First-principles data

When Mg2CdZnS4 (Pm) (on the lattice of Mg2CdZnSe4) is calculated with HSE06@PBE, the calculated band gap is 2.62 eV.

We ran PBEsol on trigonal Sn2GeTe3 (No. 164) ((10-10) in-plane biaxial strain of +1.6%, no out-of-plane cell relaxation) and found that its mean distance to the nearest neighbour is 3.066 Å, its shortest distance from Te to its first shell of neighbours is 2.993 Å and its longest distance from Te to its first shell of neighbours is 3.167 Å.